DFT results

## O vacancy near the interface of nitrided SiO2 on Si(001), 1.1 Å into the Si from interface 1, total charge 0, reaction: Si-Si + H2 → Si-H + H-Si
r²SCAN results
remark: one path at one site in one model; only H's modes are counted; not checked against measurements
zero-point correction to the forward barrier (with hydrogen): -0.084 eV
zero-point correction to the forward barrier (with deuterium): -0.060 eV
zero-point correction to the reverse barrier (with hydrogen): -0.125 eV
zero-point correction to the reverse barrier (with deuterium): -0.089 eV
zero-point correction to the reaction energy (with hydrogen): 0.041 eV
zero-point correction to the reaction energy (with deuterium): 0.029 eV

## a regular O atom near the interface of amorphous Al2O3 on amorphous InGaZnO4, 2.0 Å into the amorphous Al2O3 from interface 1, total charge +1, reaction: O-H → H on another O, sought towards the channel's middle
r²SCAN results
remark: one path at one site in one model; only H's modes are counted; not checked against measurements
zero-point correction to the forward barrier (with hydrogen): -0.125 eV
zero-point correction to the forward barrier (with deuterium): -0.088 eV
zero-point correction to the reverse barrier (with hydrogen): -0.148 eV
zero-point correction to the reverse barrier (with deuterium): -0.105 eV
zero-point correction to the reaction energy (with hydrogen): 0.023 eV
zero-point correction to the reaction energy (with deuterium): 0.017 eV

## oxygen atom at a regular site near the amorphous Al2O3/amorphous In3GaZn2O8 interface, 5.2 Å into the amorphous Al2O3 from interface 2, total charge +1, reaction: O-H → H on another O, sought towards the channel's middle
r²SCAN results
remark: one path at one site in one model; only H's modes are counted; not checked against measurements
zero-point correction to the forward barrier (with hydrogen): -0.138 eV
zero-point correction to the forward barrier (with deuterium): -0.097 eV
zero-point correction to the reverse barrier (with hydrogen): -0.135 eV
zero-point correction to the reverse barrier (with deuterium): -0.095 eV
zero-point correction to the reaction energy (with hydrogen): -0.003 eV
zero-point correction to the reaction energy (with deuterium): -0.002 eV

## N dangling bond (backed by two Si) near the interface of Si3N4 on Si(001), 0.0 Å into the Si from interface 2, total charge +1, reaction: among the atoms of N-H + H in a bond of the channel, a step that breaks Si-H and Si-H and forms Si-Si and N-H
r²SCAN results
remark: one path at one site in one model; a more direct path may be much lower; the reactants have a lower arrangement; only H's modes are counted; the same calculation in HSE06 missed its lab check
zero-point correction to the forward barrier (with hydrogen): -0.083 eV
zero-point correction to the forward barrier (with deuterium): -0.059 eV
zero-point correction to the reverse barrier (with hydrogen): -0.185 eV
zero-point correction to the reverse barrier (with deuterium): -0.131 eV
zero-point correction to the reaction energy (with hydrogen): 0.102 eV
zero-point correction to the reaction energy (with deuterium): 0.072 eV